amorphous In-Zn oxide (In:Zn = 1:3), O atom (bonded to 2 In and 2 Zn; 3.83 Å from the defect) at an O vacancy (charge +2; the missing O was bonded to 4 Zn; nearest metals Zn at 1.9 Å, Zn at 2.1 Å, Zn at 2.4 Å, Zn at 2.9 Å and Zn at 2.9 Å) by DFT-r2SCAN (remark: such values missed their lab check; a learned potential made the glass) -> NQCC C_Q for ¹⁷O -3.43 MHz, EFG asymmetry parameter η 0.61
monoclinic hafnia [#14], (C$_{O}$ + Sc$_{Hf}$) complex, lowest-energy configuration for each charge state by DFT-HSE06 (remark: not checked against measurements) -> ΔE$_{form}$ at ε$_{vol}$ = -1.5% (hydrostatic), q = +3, E$_{F}$ at VBM 69 meV, ΔE$_{form}$ at ε$_{vol}$ = +1.5% (hydrostatic), q = +3, E$_{F}$ at VBM -118 meV, E$_{form}$(ε$_{biax}$ = +2%) − E$_{form}$(ε$_{biax}$ = 0), (001) plane, q = +3, E$_{F}$ = E$_{V}$ -276 meV, ΔE^f (q = +3, E$_{F}$ = E$_{v}$, σ ∥ [100], ε = -1%) -30 meV, ΔE^f (q = +3, E$_{F}$ = E$_{v}$, σ ∥ [100], ε = +1%) 13 meV
cubic indium(III) oxide, Au$_{In}$ defect, charge +1, spin 1/2, on the In site with 6 O at a mean 2.18 Å, about Ci symmetry, nucleus: O with 1 Au at 2.03 Å and 3 In at 2.22 to 2.27 Å, 2.03 Å from the atom with the most spin, mean of 4 alike by r²SCAN on HSE06 geometries (remark: this charge is never the stable one) -> ¹⁷O quadrupole coupling constant -7.31 MHz, N↑ − N↓ in the atom's Voronoi cell 0.023 electrons
zirconium disilicide [#63], cadmium diffusion by exchange with a vacancy, on Si's site, paired with a Si vacancy, axes c < a < b, rich limits from the pure elements or spontaneous vacancy formation, competing phases ignored by DFT-r2SCAN (remark: this method missed its lab check; diffusion in real samples may be far faster) -> E$_{a}$ for diffusion, equilibrium c$_{v}$, Zr-rich 1.42 eV, E$_{a}$ for diffusion, equilibrium c$_{v}$, Si-rich 2.21 eV
amorphous InGaZnO_x (In/Ga/Zn molar ratio 1/1/2), O atom (bonded to 2 In and 2 Zn; 3.72 Å from the defect) at an O vacancy (charge 0; the missing O was bonded to 1 Ga and 2 Zn; nearest metals Zn at 1.6 Å, Ga at 1.6 Å, Zn at 2.1 Å, Zn at 3.3 Å and Ga at 3.3 Å) by LAK on r²SCAN geometries (remark: such values missed their lab check; a learned potential made the glass; includes a lasting rearrangement of the glass) -> NQCC C_Q for ¹⁷O -2.92 MHz
a bilayer of GaSe-type Ga2SSe (S-Ga-Ga-Se from the bottom) on H-MoTe2 in AbA CbbC stacking, sites lettered from the bottom, anions in capitals, strained to a common lattice by optB86b-vdW (remark: not checked against measurements) -> change in electrostatic potential from the bottom vacuum to the top vacuum 251.9 mV, interlayer shear phonon frequency with the layers treated as rigid 13.3 cm^-1, interlayer breathing mode frequency in the rigid-layer approximation 23.8 cm^-1
gaseous SiMe3(NHSiMe3), name: hexamethyldisilazane (HMDS) by binary-encounter-Bethe (BEB) theory on Hartree-Fock orbitals with an ωB97M-V threshold (remark: this method missed its lab check) -> maximum total electron-impact ionization cross section 25.7 Å²
bare Al(111), ordered monolayer of the thiol C10H5F17S (R-SH → RS* + ½ H2, R = 1H,1H,2H,2H-perfluorodecyl), 3.63 molecules per nm², 1 per cell by rev-vdW-DF2 (remark: not checked against measurements) -> work function of the unfunctionalized surface 4.27 eV
amorphous InGaZnO_x (In/Ga/Zn molar ratio 2/1/2), Zn atom (bonded to 4 O; 2.61 Å from the defect) at an O vacancy (charge 0; the missing O was bonded to 1 In, 1 Ga and 1 Zn; nearest metals Ga at 1.7 Å, Zn at 1.8 Å, Zn at 2.6 Å, In at 2.9 Å and Ga at 3.7 Å) by DFT-r2SCAN (remark: such values missed their lab check; a learned potential made the glass) -> ⁶⁷Zn quadrupole coupling constant (C_Q) 21.2 MHz, EFG asymmetry parameter η 0.50
Cl_O in amorphous In-Ga-Zn-O (In:Ga:Zn = 1:1:4), at an O site with original bond lengths of 1.91 and 1.92 Å (Zn–O) and 2.08 Å (In–O), E$_{F}$ at the CBM, relative to ½Cl$_{2}$ and ½O$_{2}$ by DFT-r2SCAN (remark: a learned potential made the glass; not checked against measurements; one site in one model; includes a lasting rearrangement of the glass) -> E^f (q = +1) 0.25 eV
CH$_{3}$CHC(ads) → CH$_{2}$CHC(ads) + H(ads) on Al/Cu-terminated η2-CuAl(001) in the b < c < a axis setting by rev-vdW-DF2 (remark: the barrier may be too low, as DFT didn't follow the whole path) -> d(C–H) at the transition state for the bond being cleaved 1.98 Å, abs(ν$_{imag}$) at the TS, rigid slab 222 cm^-1, net Bader charge on the adsorbate in the activated complex -1.88 e, ZPE(TS) − ZPE(reactant state) -0.15 eV
amorphous InGaZnO_x (In/Ga/Zn molar ratio 3/1/1), O atom (bonded to 2 In and 1 Ga; 2.52 Å from the defect) at an O vacancy holding two H (charge +2; as one H on metal and a hydroxyl; the missing O was bonded to 4 In; nearest metals In at 2.1 Å, In at 2.5 Å, In at 2.6 Å, In at 3.1 Å and In at 3.7 Å) by HSE06 on r²SCAN geometries (remark: such values missed their lab check; a learned potential made the glass) -> NQCC C_Q for ¹⁷O 5.75 MHz
interstitial H near the Si(001)/HfSiO$_{4}$ interface, in amorphous HfSiO$_{4}$, 0.2 Å from interface 1 (HfSiO$_{4}$ on the top Si(001) surface), bonded to 1 Si for q = +1 and 1 Si for q = -1 by DFT-HSE06 (remark: one site in one model; its depth differs with its charge) -> M$_{tot}$ (spin) for charge state -1 0.00 μ_B, H–Si bond length, the shortest bond of the H atom, in charge state -1 1.507 Å, IAO-based partial atomic charge on H at total charge -1 -0.18 e
GaN(10$\bar{1}$0) clean surface, reaction PH3(g) → PH2* + H* (dissociative adsorption; PH2 goes to the Ga atom and H to the N atom) at two bonded surface atoms (bare Ga and bare N), cell cross-section 1.32 nm² parallel to the surface by r²SCAN+rVV10 (remark: this method missed its lab check on barriers) -> activation barrier from the adsorbed state 0.85 eV, apparent barrier referenced to separated reactants -0.19 eV, backward reaction barrier 2.19 eV
AlN(10$\bar{1}$0) with one OH on each top Al and one H on each top N, with adsorbed NH$_{2}$, molecular adsorption, coverage 1.08 nm⁻² by r²SCAN+rVV10 (remark: the surface is metastable, as it has a lower form) -> Bader charge on the adsorbate (net, positive for electron loss) -0.01 e, adsorption-induced vacuum level shift -0.04 eV, unsigned net spin moment of the adsorbate by Hirshfeld population analysis 0.95 μ_B
one Cs atom on free-standing monolayer 1H-MoS2 with O in place of both S atoms of one column by r²SCAN+rVV10 (remark: this method missed its lab check) -> E$_{ads}$ at the most favorable site, referenced to the isolated atom, positive for binding 2.67 eV, transition-state energy relative to the isolated atom, for passage through the sheet 9.96 eV, lowest-energy-site energy with respect to bulk cesium -1.89 eV, energy relative to bulk Cs at the transition state for passing through 10.74 eV, energy of the lowest-energy site referenced to the adatom on the pristine sheet -0.49 eV, energy of the penetration transition state referenced to the adatom on the pristine sheet 12.14 eV
tantalum nitride [#189], yttrium diffusion by exchange with a vacancy, on the Ta sublattice, in a pair with one Ta vacancy by PBEsol on r²SCAN geometries (remark: not checked against measurements; activation energies built on it missed their lab check) -> in-plane migration barrier, (001) plane 3.66 eV, upper bound on the barrier to 3D long-range migration, E$_{m}$ 4.19 eV, highest transition-state energy among the impurity hops, referenced to the ground-state impurity–vacancy complex 1.91 eV
gas-phase conversion of RuO(OH)F$_{3}$ to RuO(OH)$_{2}$F$_{2}$ via protonolysis by H$_{2}$O with release of HF by transition-state theory with Eckart tunneling on CCSD(T)//ωB97X-D3(BJ) (remark: the same calculation in ωB97M-V missed its lab check on rates; its basis overbinds saddles with such heavy atoms, so the barrier is probably too low) -> log10(k$_{∞}$/cm³ molecule⁻¹ s⁻¹) at 100 °C -15.2, log10(k$_{∞}$/cm³ molecule⁻¹ s⁻¹) at 200 °C -15.0, log10(k$_{∞}$/cm³ molecule⁻¹ s⁻¹) at 300 °C -14.8, log10(k$_{∞}$/cm³ molecule⁻¹ s⁻¹) at 400 °C -14.7
bare Ta(110) surface, Si atom (in SiH; bonded to H, and to 4 Ta of the surface) of reacted SiH2Cl2 (split into SiH (on Ta), H (on Ta) and 2 × Cl (on Ta)), θ = 0.81 nm⁻² by PBEsol ΔSCF on r²SCAN+rVV10 geometries (remark: not checked against measurements; other products may be lower) -> work-function-corrected Si 2p3/2 BE shift (adsorbate-free surface Φ added) relative to Si coordinated by 2 H and 2 Cl in gas-phase SiH$_{2}$Cl$_{2}$ -5.46 eV
w-indium nitride, indium-site vanadium, net charge +2 e by DFT-HSE06 (remark: from a small supercell, whose images affect the defect strongly) -> shortest V–N interatomic distance 1.83 Å, V–N stretching force constant for the nearest N atom 12.0 eV/Å², interatomic distance r between V and its 2nd–4th closest N atoms 1.86 Å, k$_{stretch}$(V–N) for the 2nd–4th closest N atoms to V 10.2 eV/Å²
rhombohedral BaTiO3 [R3m], Se on O's site by r²SCAN with HSE06 band edges -> ZPL of the conduction-band-to-defect transition (initial charge state +2) 2.23 eV
gaseous SiH2F(NsBu2), name: (di-sec-butylamino)fluorosilane by G0W0@ωB97X-D3(BJ)//ωB97X-D3(BJ) -> binding energy of occupied level 1, counted from the highest, with levels of like energy grouped 8.8 eV, binding energy of occupied level 2, counted from the highest, with levels of like energy grouped 11.3 eV, binding energy of occupied level 3, counted from the highest, with levels of like energy grouped 11.8 eV, binding energy of occupied level 4, counted from the highest, with levels of like energy grouped 12.1 eV, binding energy of occupied level 5, counted from the highest, with levels of like energy grouped 12.2 eV, binding energy of occupied level 6, counted from the highest, with levels of like energy grouped 12.6 eV
Mg3CdTe4 [P-43m], interstitial Cu, an ordered alloy by DFT-HSE06 (remark: a lower state may be missing; a further charge may be stable; this method missed its lab check) -> q$_{max}$ (stable charge states) 1 e, q$_{min}$ (lowest stable charge state) -1 e
corundum (aluminum oxide), (Si$_{Al}$ + Zn$_{Al}$) complex, lowest-energy configuration for each charge state by DFT-HSE06 (remark: the pair may not be bound; its two charges lie on unlike sites or axes; not checked against measurements) -> (0/-2) defect level above the top of the valence band 7.41 eV, pressure derivative of the (0/-2) level position above the valence-band maximum 41 meV/GPa, rate of change with pressure of E$_{C}$ − E$_{T}$ for the (0/-2) level 10 meV/GPa